Calculated properties

With r2SCAN on a learned potential's paths, we obtain for Zn diffusion via vacancies in Mo1 N4 Zn3 in Pmn2_1 (ion charge: 2, path: the easiest that leads in all three directions) an Em (3D) of 1.32 eV.

With r2SCAN on a learned potential's paths, we obtain for O diffusion via vacancies in infinite-layer CaCuO2 (ion charge: -2, path: the easiest that leads in all three directions) an Em (3D) of 1.00 eV.

With r2SCAN+U on a learned potential's paths, we obtain for O diffusion via vacancies in wolframite-type NiMoO4 (ion charge: -2, path: the easiest that leads in all three directions) an Em (3D) of 2.45 eV.

Calculations on F diffusion via vacancies in F1 Fe1 O4 S1 in C2/c (ion charge: -1, path: the easiest that leads in all three directions) with r2SCAN+U on a learned potential's paths yield an Em (3D) of 3.38 eV.

Calculations on Se hopping between interstitial positions in Cd8 Se1 Te7 in F-43m (path: the easiest that leads in all three directions) with r2SCAN+rVV10 on a learned potential's paths yield an Em (3D) of 0.42 eV.

Calculations on Cd hopping between interstitial positions in Cd1 Hg2 S3 in Cc (ion charge: 2, path: the easiest that leads in all three directions) with r2SCAN+rVV10 on a learned potential's paths yield an Em (3D) of 0.36 eV.

With r2SCAN+rVV10 on a learned potential's paths, we obtain for Sb diffusion via vacancies in rhombohedral Sb2Se3 (ion charge: 3, path: the easiest that leads in all three directions) an Em (3D) of 1.70 eV.

Calculations on Sr diffusion via vacancies in Ir1 O6 Sr3 in R-3 (ion charge: 2, path: the easiest that leads in all three directions) with r2SCAN on a learned potential's paths yield an Em (3D) of 1.28 eV.